{"formula": "Fe2CoAl", "sg": "P4/mmm", "case": "(110) surface, 5.7 Å film", "xc": "DFT-PBE", "remark": "doubtful: it includes the strain energy of another functional's geometry", "γ_surf [J m⁻²]": 2.16}
{"formula": "tetragonal ZrSiTe", "sg": "P4/nmm, No. 129", "case": "(100)-oriented surface, 14.9 Å thick film", "xc": "DFT-PBEsol", "γ_surf [J m⁻²]": 1.55}
{"formula": "TaAl", "sg": "P-6m2", "case": "(11-20) surface, 7.3 Å film", "xc": "WC", "remark": "doubtful: it includes the strain energy of another functional's geometry", "γ_surf [J m⁻²]": 2.29}
{"formula": "trigonal SrMg2FeH8", "sg": "P-3m1, No. 164", "case": "(10-10)-oriented surface, 11.7 Å thick film", "xc": "MACE-MPA-0 (machine-learned potential)", "γ_surf [J m⁻²]": 0.60}
{"formula": "ZnWO4", "sg": "P2/c", "case": "(001) surface, 7.5 Å film", "xc": "DFT-PBE", "γ_surf [J m⁻²]": 0.92}
{"formula": "rock-salt TaC", "sg": "Fm-3m, No. 225", "case": "(110)-oriented surface, 4.8 Å thick film", "xc": "DFT-PBE", "γ_surf [J m⁻²]": 3.40, "measured": "TaC (phase not stated): mean surface energy = 1.29 J/m² (1373 K)"}
{"formula": "CuPt-ordered In2AsSb", "sg": "R3m, No. 160", "case": "(11-20)-oriented surface, 6.7 Å thick film", "xc": "DFT-PBEsol", "γ_surf [J m⁻²]": 0.49}
{"formula": "monoclinic RbAuI3", "sg": "C2/m, No. 12", "case": "(100)-oriented surface, 5.9 Å thick film", "xc": "DFT-r2SCAN", "γ_surf [J m⁻²]": 0.13}
{"formula": "orthorhombic FeTe2", "case": "(001)-oriented surface, 11.5 Å thick film", "xc": "DFT-r2SCAN", "remark": "doubtful: it includes the strain energy of another functional's geometry", "γ_surf [J m⁻²]": 1.07}
{"formula": "MgZnO2", "sg": "C2/m", "case": "(100) surface, 6.4 Å film", "xc": "DFT-PBE", "γ_surf [J m⁻²]": 0.74}
{"formula": "Al5P3As2", "sg": "Imm2", "case": "(100) surface, 5.9 Å film", "xc": "vdW-DF-cx", "remark": "doubtful: it includes the strain energy of another functional's geometry", "γ_surf [J m⁻²]": 1.08}
{"formula": "cubic Ag", "sg": "Fm-3m, No. 225", "case": "(111)-oriented surface, 7.2 Å thick film", "xc": "PBE+D3(BJ)", "γ_surf [J m⁻²]": 1.37, "measured": "Ag (Fm-3m): mean surface energy = 1.14 J/m² (crystal-vapour)"}
{"formula": "tetragonal MnFeNi2", "sg": "P4mm, No. 99", "case": "(110)-oriented surface, 3.5 Å thick film", "xc": "DFT-PBE", "γ_surf [J m⁻²]": 2.07}
{"formula": "K2Au2GeSe4", "sg": "Fddd", "case": "(001) surface, 11.8 Å film", "xc": "DFT-r2SCAN", "remark": "doubtful: it includes the strain energy of another functional's geometry", "γ_surf [J m⁻²]": 0.18}
{"formula": "L10 PdZn", "sg": "P4/mmm, No. 123", "case": "(101)-oriented surface, 17.7 Å thick film", "xc": "DFT-r2SCAN", "remark": "doubtful: it includes the strain energy of another functional's geometry", "γ_surf [J m⁻²]": 1.37}
{"formula": "TiPdSi2", "sg": "P21/m", "case": "(010) surface, 3.5 Å film", "xc": "DFT-PBE", "γ_surf [J m⁻²]": 1.32}
{"formula": "alpha-Mg", "case": "(0001)-oriented surface, 10.3 Å thick film", "xc": "EAM (force field)", "γ_surf [J m⁻²]": 0.36, "measured": "Mg (P63/mmc): mean surface energy = 0.79 J/m²"}
{"formula": "MgSnSSe", "sg": "R3m", "case": "(11-20) surface, 7.8 Å film", "xc": "DFT (LDA)", "γ_surf [J m⁻²]": 0.52}
{"formula": "tetragonal AgCu2AuSn2", "sg": "I4mm, No. 107", "case": "(100)-oriented surface, 4.1 Å thick film", "xc": "PET-OMAD-S (machine-learned potential)", "γ_surf [J m⁻²]": 0.88}
{"formula": "tetragonal TiNbN2", "sg": "I41/amd, No. 141", "case": "(001)-oriented surface, 4.3 Å thick film", "xc": "MACE-MPA-0 (machine-learned potential)", "γ_surf [J m⁻²]": 1.37}
{"formula": "InAlN2", "sg": "P3m1", "case": "(11-20) surface, 8.3 Å film", "xc": "MACE-MPA-0 (machine-learned potential)", "γ_surf [J m⁻²]": 1.31}
{"formula": "Pb2Bi2Te5", "sg": "Cm", "case": "(010) surface, 12.7 Å film", "xc": "r2SCAN+rVV10", "remark": "doubtful: it includes the strain energy of another functional's geometry", "γ_surf [J m⁻²]": 0.28}
{"formula": "demicheleite-(I) (BiSI)", "sg": "Pnma", "case": "(010) surface, 4.2 Å film", "xc": "PET-MAD-S 1.6 (machine-learned potential)", "γ_surf [J m⁻²]": 0.17}
{"formula": "monoclinic Ta2NbTe6", "sg": "Cm, No. 8", "case": "(010)-oriented surface, 7.2 Å thick film", "xc": "DFT-PBE", "γ_surf [J m⁻²]": 0.45}
{"formula": "monoclinic Nb2V2CN3", "sg": "Cm, No. 8", "case": "(010)-oriented surface, 7.6 Å thick film", "xc": "revPBE", "remark": "doubtful: it includes the strain energy of another functional's geometry", "γ_surf [J m⁻²]": 2.21}
{"formula": "cubic SrF2", "case": "(111)-oriented surface, 6.8 Å thick film", "xc": "rev-vdW-DF2", "remark": "doubtful: it includes the strain energy of another functional's geometry", "γ_surf [J m⁻²]": 0.47, "measured": "surface energy = 0.356 J/m² (single crystal, (111) face, cleavage)"}
{"formula": "CsCl-type RuAl", "case": "(110)-oriented surface, 12.5 Å thick film", "xc": "revPBE", "remark": "doubtful: it includes the strain energy of another functional's geometry", "γ_surf [J m⁻²]": 2.07}
{"formula": "orthorhombic Ta2WCN2", "sg": "Amm2, No. 38", "case": "(010)-oriented surface, 13.2 Å thick film", "xc": "DFT-r2SCAN", "γ_surf [J m⁻²]": 3.58}
{"formula": "InGaN2", "sg": "R3m", "case": "(11-20) surface, 8.4 Å film", "xc": "DFT-PBEsol", "γ_surf [J m⁻²]": 1.45}
{"formula": "orthorhombic Ge2N2O", "sg": "Cmc21, No. 36", "case": "(110)-oriented surface, 19.7 Å thick film", "xc": "PET-OMat-S (machine-learned potential)", "γ_surf [J m⁻²]": 1.31}
{"formula": "cubic AuAgIn", "sg": "F-43m, No. 216", "case": "(110)-oriented surface, 9.0 Å thick film", "xc": "PET-OMat-S (machine-learned potential)", "γ_surf [J m⁻²]": 0.58}
{"formula": "B20 RuGe", "case": "(001)-oriented surface, 4.9 Å thick film", "xc": "DFT (LDA)", "remark": "doubtful: it includes the strain energy of another functional's geometry", "γ_surf [J m⁻²]": 1.70}